Computed values

According to HISS+SOC, Al2PSb (space group R3m) has an atomic volume of 24.4 A^3/atom.
At the sX-LDA level, ordered GaP0.75As0.25 (space group Pmm2) shows an atomic volume of 20.6 A^3/atom.
According to HISS, BaPt2Zn2 (space group I4/mmm) has an atomic volume of 21.1 A^3/atom.
At the SevenNet-l3i5 (machine-learned potential) level, BaMg2As2O8 (space group R-3) shows an atomic volume of 13.7 A^3/atom.
At the rVV10 level, In3Ga5Se5S3 (space group P3m1) (-0.75% biaxial strain in the (0001) plane) shows an atomic volume of 25.9 A^3/atom.
According to MACE-MPA-0+D3(BJ) (machine-learned potential), Mg2Al2S3Te2 (space group P-3m1) (-0.8% biaxial strain in the (0001) plane) has an atomic volume of 23.5 A^3/atom.
At the hybrid DFT (HSE06) level, CsCl-type CoSi (-2.25% isotropic strain within the (001) plane) shows an atomic volume of 10.3 A^3/atom.
At the hybrid DFT (HSE06) level, Be2Ge2PBiAs2 (space group C2) shows an atomic volume of 20.8 A^3/atom.